Computed values

According to HSE06, Cu2HgO4 (P-1) has a calculated least direct gap of 2.00 eV.
At the LDA level, Sc4Zr2Cu8Be12Zn3 (I4/mmm) shows a formation energy of -0.3 eV/atom.
At the r²SCAN level, Y6In2HfN9 (P-31m) shows a magnetic moment of 0.0 μB/atom.
At the HSE06 level, CaSnO3 (Pnma) shows a calculated least direct gap of 4.33 eV, a calculated band gap with spin-orbit coupling of 4.23 eV, a density of 5.57 g/cm³ and an energy above competing phases of -9 meV/atom. Measurements on it find a band gap of 4.4 eV (orthorhombic perovskite) and a density of 5.572 g/cm³ (perovskite type, X-ray cell volume).
According to r²SCAN, WIr4Tl (I4/mmm) has a magnetic moment of 0.0 μB/atom.
According to r²SCAN, Ga2S3 (I-42d) has a density of 3.64 g/cm³, an energy above competing phases of 19 meV/atom and a cohesive energy of 3.68 eV/atom. In the lab, Ga2S3 (Cc) shows a density of 3.7 g/cm³ and a cohesive energy of 3.92 eV per atom (heats of formation).
At the r2SCAN+rVV10 level, CaMgTe2 (R-3m) shows an energy above competing phases of 34 meV/atom.
According to r2SCAN+rVV10, Rb2Cu2ZrTe4 (C222) has a formation energy of -0.9 eV/atom.
According to the study of doping limits (r2SCAN+rVV10, against HSE06's band edges), Rb2BeSe2 (Ibam) has a p-type doping limit above the valence-band top of -0.25 eV and a n-type doping limit below the conduction-band bottom of 0.69 eV.
According to r2SCAN+U+rVV10, La2Cu3O6 (Cmmm) has a shear modulus of 60 GPa and a Young's modulus of 157 GPa.
At the r2SCAN+rVV10 level, the (100) face of CaO2 (Pa-3) shows an ionization potential of 4.3 eV.
At the r²SCAN level, the (110) face of Th3Ni3Sb4 (I-43d) shows an adsorption energy of whole CH4 in r2SCAN of -0.30 eV.
According to G0W0 with spin-orbit coupling, Rb2BeSiO4 (F-43m) has a calculated band gap of 7.9 eV.
According to r²SCAN, Ag3BiRu2(SO4)6 (P-1) has a density of 4.51 g/cm³, an energy above competing phases of 16 meV/atom and a cohesive energy of 4.23 eV/atom.
According to r²SCAN, Sc3Co4Al (I4/mmm) has a bulk modulus of 108 GPa.
At the r2SCAN+rVV10 level, monoclinic MnSb2S4 shows a shear modulus of 12 GPa and a Young's modulus of 31 GPa.
At the HSE06 level, Ge2Si13 (P21/m) shows a formation energy of 0.0 eV/atom.
At the HSEsol level, Mg8Mo16O55Te (P1) shows a magnetic moment of 0.0 μB/atom.
According to r2SCAN+U with 0 eV on Ti, the (0001) surface of ilmenite-type ZnTiO3 (R-3) (on: cation, u: Ti 0) has an adsorption energy of H2O on a metal or metalloid ion of -0.82 eV, an adsorption energy of NH3 on a metal or metalloid ion of -1.10 eV and an adsorption energy of H2O on a metal or metalloid ion less that of NH3 of 0.28 eV.
At the r²SCAN level, Pt4Cu3Au12 (P63/m) shows a density of 17.96 g/cm³, an energy above competing phases of 87 meV/atom, a cohesive energy of 3.95 eV/atom and a states at Fermi level of 0.32 per eV per atom.
According to HSE06, PaNF (R-3m) has a calculated band gap of 0.7 eV.
According to r²SCAN, BiZn2Sb3O12 (Cmm2) (remark: no self-trapped carrier was found) has an electron self-trapping energy of 0.00 eV.
At the r2SCAN+rVV10 level, PmCd2F7 (P-1) shows a formation energy of -3.3 eV/atom.
At the r2SCAN+rVV10 level, CdPtO2(OH)2 (C2/c) shows a density of 7.33 g/cm³, an energy above competing phases of 14 meV/atom and a cohesive energy of 3.94 eV/atom.